Computed values

Formula & Symmetry & Method & Incompressibility [GPa] \\
\hline
ZrMoO4 & I41/amd & r2SCAN+U & 271 \\
Mn3Si6O16 & P-1 & r2SCAN+U+rVV10 & 67 \\
cubic PbNiO$_{3}$ & Fd$\bar{3}$m & r²SCAN & 164 \\
triclinic Mn$_{2}$ScWO$_{6}$ & P1 & r2SCAN+U & 180 \\